Calculated properties

Task: estimate the hybrid DFT (HSE06) result for a pair made of a substitutional B atom and the Cr interstitial (B(Si)–Cr(i)) in silicon (charge +1, spin 2, about Cs symmetry, nucleus: Si with 4 Si at 2.35 to 2.45 Å and 1 Cr at 2.50 Å, 2.5 Å from the atom with the most spin) (remark: the isotropic part lacks core polarization).
Answer: isotropic hyperfine constant a(²⁹Si) 7.00 MHz and axial spin-dipolar term b of the ²⁹Si A-tensor (A∥ = a_iso + 2b) 0.90 MHz

Task: estimate the hybrid DFT (HSE06) result for the B interstitial (B(i)) in quartz (silicon dioxide) [P3221] (charge +2, spin 1/2, about C1 symmetry, nucleus: Si with 4 O at 1.56 to 1.71 Å and 1 B at 2.33 Å, 2.33 Å from the atom with the most spin) (remark: this charge is never the stable one; the isotropic part lacks core polarization).
Answer: isotropic hyperfine constant a(²⁹Si) -9.91 MHz and axial spin-dipolar term b of the ²⁹Si A-tensor (A∥ = a_iso + 2b) -0.54 MHz

Task: estimate the PBEsol on HSE06 geometries result for the H interstitial (H(i)) in 4H-silicon carbide (4H polytype, charge 0, spin 1/2, about C3v symmetry, nucleus: Si with 4 C at 1.88 to 1.89 Å, 2.48 Å from the atom with the most spin, mean of 3 alike) (remark: this charge is never the stable one; the isotropic part lacks core polarization).
Answer: isotropic hyperfine constant a(²⁹Si) -15.4 MHz and axial spin-dipolar term b of the ²⁹Si A-tensor (A∥ = a_iso + 2b) -1.22 MHz

Task: estimate the r2SCAN on HSE06 geometries result for the Fe interstitial (Fe(i)) in beta-silicon nitride [P63/m] (charge +2, spin 2, about Ci symmetry, nucleus: Si with 4 N at 1.70 to 1.77 Å, 2.83 Å from the atom with the most spin, mean of 2 alike, the higher in isotropic coupling's size of 2 such) (remark: the isotropic part lacks core polarization).
Answer: isotropic hyperfine constant a(²⁹Si) 0.00 MHz and axial spin-dipolar term b of the ²⁹Si A-tensor (A∥ = a_iso + 2b) -0.61 MHz